Simulation summary

CdPb3Te4 (space group Pmmm), under biaxial strain of +2% in the (001) plane | DFT-HSE06 | elastic strain energy 6.484 meV per atom | ⟨σ_∥⟩ (tension positive) 1.546 GPa
ordered Ga0.75Al0.25As0.5Sb0.5 (space group Pmm2), under biaxial strain of +0.8% in the (100) plane | TM | elastic strain energy 1.665 meV per atom | ⟨σ_∥⟩ (tension positive) 1.115 GPa
AlIn3P3Sb (space group Pm), -2.4% uniaxial strain along [100] | DFT-r2SCAN | elastic strain energy 2.778 meV per atom | axial stress under uniaxial loading (tensile positive) -1.365 GPa
Sn2Ge2S3Se (space group Cm), +2% biaxial strain in the (001) plane | DFT (LDA) | elastic strain energy 4.636 meV per atom | ⟨σ_∥⟩ (tension positive) 1.684 GPa
AlB2N3 (space group P-4m2), +0.5% biaxial strain in the (001) plane | PET-OMAD-S (machine-learned potential) | elastic strain energy 0.665 meV per atom | ⟨σ_∥⟩ (tension positive) 2.926 GPa
Al2InN3 (space group P3m1), -2% [0001] uniaxial strain | r²SCAN-L | elastic strain energy 5.546 meV per atom | axial stress under uniaxial loading (tensile positive) -7.128 GPa
Zn3Mg4O7 (space group I4/mmm), -4.5% biaxial strain parallel to (001), zero out-of-plane strain | DFT-r2SCAN | elastic strain energy 60.54 meV per atom | ⟨σ_∥⟩ (tension positive) -25.63 GPa
ordered Ga0.5Al0.5N (space group R3m), +3.6% biaxial strain parallel to (0001), zero out-of-plane strain | DFT-PBEsol | elastic strain energy 39.47 meV per atom | ⟨σ_∥⟩ (tension positive) 15.31 GPa
lanthanum indium oxide (space group P6_3/mmc), +2.4% biaxial strain parallel to (0001), zero out-of-plane strain | DFT-PBEsol | elastic strain energy 15.67 meV per atom | ⟨σ_∥⟩ (tension positive) 6.687 GPa
tungsten dinitride (space group Fd-3m), +3.6% biaxial strain parallel to (001), zero out-of-plane strain | DFT-PBEsol | elastic strain energy 51.40 meV per atom | ⟨σ_∥⟩ (tension positive) 8.413 GPa
zirconium(IV) selenide (space group R-3m), under biaxial strain of +0.75% in the (0001) plane | rev-vdW-DF2 | elastic strain energy 1.051 meV per atom | ⟨σ_∥⟩ (tension positive) 0.907 GPa
AlBPSb (space group P3m1), under biaxial strain of +1% in the (0001) plane | DFT-r2SCAN | elastic strain energy 2.706 meV per atom | ⟨σ_∥⟩ (tension positive) 2.213 GPa